Calculated properties

r2SCAN ΔSCF on HSE06 geometries run on SiO2/GaN stack with interfaces on the polar GaN faces, N atom (bonded to 3 Ga at 1.83 to 1.84 Å; 0.0 Å from the defect's centre; 1.0 Å into the GaN from the interface at the N face (000-1) of GaN) at an N dangling bond (backed by three Ga) (charge -1; 1.0 Å into the GaN from the interface at the N face (000-1) of GaN) in a stack (remark: atoms' shifts narrowly missed their lab check; one small model of the interface) finished: N 1s binding energy shift referenced to the average in the interior of defect-free GaN = -2.02 eV
r2SCAN ΔSCF on r2SCAN+rVV10 geometries run on (0001) face of beta-Si3N4 bearing 6.0 OH and 6.0 NH species per square nanometre, N atom (in C16H40N4Ta, which has no bond to the surface; bonded to H, 2 C and Ta; donating an H bond to O) of reacted Ta(NtBu)(NEt2)3 (turned into C16H40N4Ta (with H from the slab, with no bond to the surface)), adsorbate coverage of 0.67 per nm² (remark: not checked against measurements; the surface is metastable, as it has a lower form; other products may be lower) finished: N 1s CLS vs. N bonded to 2 C and Ta in the free Ta(NtBu)(NEt2)3 molecule = 2.43 eV, initial-state part of the N 1s shift (relative to N bonded to 2 C and Ta in gaseous Ta(NtBu)(NEt2)3) = 2.85 eV, final-state (screening) part of the N 1s shift (relative to N bonded to 2 C and Ta in gaseous Ta(NtBu)(NEt2)3) = -0.42 eV
RPBE ΔSCF on r2SCAN+rVV10 geometries run on pristine Cu(100), N atom (in N2; bonded to N, and to Cu of the surface) of reacted N2O (split into N2 (on Cu) and O (on Cu)), adsorbate coverage of 0.99 per nm² (remark: not checked against measurements; other products may be lower) finished: N 1s XPS BE shift (ref. N bonded to N in N2O gas, adsorbate-free surface WF added) = -3.49 eV
PBEsol ΔSCF on r2SCAN+rVV10 geometries run on hydroxylated monoclinic ZrO2(001), with 7.5 bridging OH per nm², N atom (in C4H13HfN2O; bonded to 2 C and Hf; one of 2 alike) of the adsorbed product of the step O-Hf(NMe2)3* + H2O → O-Hf(NMe2)2(OH)* + HNMe2 (earlier: Hf(NMe2)4 binds at O-H and loses NMe2 as HNMe2), coverage 0.93 per nm² (remark: not checked against measurements; the product may have lower forms) finished: core-level shift (CLS) of N 1s referenced to the N atom with 2 C and one Hf as nearest neighbors in an isolated Hf(NMe2)4 molecule = -0.63 eV
PBEsol ΔSCF on r2SCAN+rVV10 geometries run on (010)-oriented β-Ga2O3 with a hydroxylated surface (terminal OH: 5.8 × 10¹⁴ cm⁻², bridging OH: 5.8 × 10¹⁴ cm⁻²), N atom (in C6H18N3Zr; bonded to 2 C and Zr, and to Ga of the surface) of the adsorbed product of the step O-H* + Zr(NMe2)4 → O-Zr(NMe2)3* + HNMe2, adsorbate coverage of 0.73 per nm² (remark: not checked against measurements; the product may have lower forms) finished: N 1s core-level shift relative to N bonded to 2 C and Zr in gas-phase Zr(NMe2)4 = -0.22 eV
r2SCAN ΔSCF run on wurtzite GaN (space group P63mc), Ca on Ga's site next to interstitial Be, charge +1, atom: N with 1 Be at 1.59 Å, 3 Ga at 1.98 Å and 1 Ca at 2.29 Å, 1.6 Å from the defect (remark: such values missed their lab check) finished: N 1s core-level shift (CLS) referenced to the ideal bulk crystal = 0.46 eV, N 1s BE shift due to initial-state effects, relative to the perfect lattice = 0.27 eV, core-hole screening component of the nitrogen 1s XPS chemical shift vs. the defect-free crystal = 0.19 eV
PBEsol ΔSCF on r2SCAN+rVV10 geometries run on clean monoclinic HfO2(001) surface, N atom (bonded to N, and to Hf of the surface) of intact adsorbed N2, adsorbate coverage of 0.95 per nm² (remark: not checked against measurements; the surface is metastable, as it has a lower form; less sure, as electrons probably drifted into a level that the hole pulls down) finished: N 1s core-level shift with respect to N bound to another N in gaseous N2 = -1.64 eV
PBEsol ΔSCF on r2SCAN+rVV10 geometries run on OH-terminated amorphous Al2O3 (7.2 OH nm⁻²), N atom (bonded to 2 C and Zr; accepting an H bond from O) of intact adsorbed ZrCp(NMe2)3, adsorbate coverage of 0.45 per nm² (remark: not checked against measurements; one small patch, and a learned potential made the glass; the surface is metastable, as it has a lower form; at best metastable, as a reacted form is lower; a bond of the surface opens) finished: N 1s core-level binding-energy shift relative to N bonded to 2 C and Zr in gaseous ZrCp(NMe2)3, averaged over 3 such atoms = 0.24 eV
HSE06 ΔSCF on r2SCAN+rVV10 geometries run on fluorinated wurtzite ZnO(10-10) (F coverage 11.9 nm⁻²), N atom (bonded to 2 C and Si, and to Zn of the surface) of intact adsorbed SiMe2(NMe2)2, adsorbate coverage of 0.75 per nm² (remark: not checked against measurements; the surface is metastable, as it has a lower form; a bond of the surface opens) finished: N 1s XPS chemical shift vs. N bonded to 2 C and one Si in gas-phase BDMADMS = 2.08 eV
HSE06 ΔSCF on r2SCAN+rVV10 geometries run on clean In0.5Ga0.5As(110) slab, N atom (bonded to 2 C and Si) of intact adsorbed SiMe2(NMe2)2, adsorbate coverage of 0.69 per nm² (remark: not checked against measurements; the alloy is an ordered stand-in) finished: N 1s XPS chemical shift vs. N bonded to 2 C and one Si in gas-phase BDMADMS = 0.00 eV
PBEsol ΔSCF on r2SCAN+rVV10 geometries run on α-cristobalite SiO2(101) with 4.9 single silanols per nm², N atom (in F4H3N2W; bonded to 2 H, N and W) of the adsorbed product of the step O-WF5* + N2H4 → O-WF4(NHNH2)* + HF (earlier: WF6 binds at O-H and loses F as HF), coverage 0.61 per nm² (remark: not checked against measurements; the product may have lower forms) finished: N 1s binding energy shift relative to N bonded to 2 H and N in gas-phase N2H4 = 1.61 eV
HSE06 ΔSCF on r2SCAN+rVV10 geometries run on diamond(100)-2×1, clean, symmetric-dimer model, N atom (in C8H23HfN4; bonded to 2 C and Hf; N-C 1.45 to 1.46 Å, N-Hf 2.07 Å; one of 2 alike) of reacted Hf(NMe2)4 (split into C8H23HfN4 (on C) and H (on C)), adsorbate coverage of 0.99 per nm² (remark: not checked against measurements; other products may be lower) finished: core-level shift (CLS) of N 1s referenced to the N atom with 2 C and one Hf as nearest neighbors in an isolated Hf(NMe2)4 molecule = -0.31 eV
PBEsol ΔSCF on HSE06 geometries run on SiO2/Al0.25Ga0.75N stack with interfaces on the polar Al0.25Ga0.75N faces, N atom (bonded to 1 Al at 1.88 Å and 3 Ga at 1.92 to 1.95 Å; 3.4 Å from the defect's centre; 3.9 Å into the Al0.25Ga0.75N from the interface at the metal face (0001) of Al0.25Ga0.75N) at a Ga dangling bond (backed by three N) with Si in place of the Ga (charge 0; 0.5 Å into the Al0.25Ga0.75N from the interface at the metal face (0001) of Al0.25Ga0.75N) in a stack (remark: atoms' shifts narrowly missed their lab check; one small model of the interface) finished: N 1s binding energy shift referenced to the average in the interior of defect-free Al0.25Ga0.75N = -0.08 eV, N 1s core-level shift in the initial-state approximation, relative to the average for atoms inside the Al0.25Ga0.75N in the absence of the defect = -0.17 eV, N 1s final-state shift vs. the average peak position in the interior of the pristine Al0.25Ga0.75N = 0.09 eV
PBEsol ΔSCF on r2SCAN+rVV10 geometries run on hydroxylated (001) surface of anatase TiO2 with 4.7 terminal OH groups per nm², N atom (in C4H12NSi; bonded to 2 C and Si) of the adsorbed product of the step O-H* + SiH2(NEt2)2 → O-SiH2(NEt2)* + HNEt2, adsorbate coverage of 0.78 per nm² (remark: not checked against measurements; the real surface's full reconstruction is left out; the product may have lower forms) finished: ΔEB(N 1s) vs. N bonded to 2 C and Si in gas-phase SiH2(NEt2)2 = -0.22 eV
PBEsol ΔSCF on r2SCAN+rVV10 geometries run on bare Mo(110), N atom (bonded to H and 2 C, and to Mo of the surface) of intact adsorbed HNEt2, coverage 0.89 per nm² (remark: not checked against measurements) finished: core-level N 1s binding-energy shift (relative to N bonded to H and 2 C in gaseous HNEt2, after adding the adsorbate-free surface's work function) = 0.07 eV
r2SCAN ΔSCF on r2SCAN+rVV10 geometries run on pristine Al(111), N atom (in C6H14N; bonded to 2 C, and to Al of the surface) of the adsorbed product of the step SiH3(NiPr2) → SiH3* + NiPr2*, adsorbate coverage of 0.91 per nm² (remark: not checked against measurements; the product may have lower forms) finished: N 1s CLS (reference: N bonded to 2 C and Si in SiH3(NiPr2) gas, WF of the adsorbate-free surface added) = -2.54 eV, initial-state part of the N 1s shift (relative to N bonded to 2 C and Si in gaseous SiH3(NiPr2), after adding the adsorbate-free surface's work function) = 0.04 eV, final-state (screening) part of the N 1s shift (relative to N bonded to 2 C and Si in gaseous SiH3(NiPr2), after adding the adsorbate-free surface's work function) = -2.58 eV